DFT results

Within LDA, rhombohedral BeK2Rb2P2 (R3m) is found to have a mean electron effective mass of 0.29 electron masses.